DFT (PBEsol) predicts that rock-salt ZrN in Fm-3m (+2.4% biaxial strain in the (001) plane) has an intrinsic resistivity at 300 K of 14 micro-ohm cm. As measured, unstrained ZrN (fcc, Fm-3m) has a resistivity of 21 μΩ cm.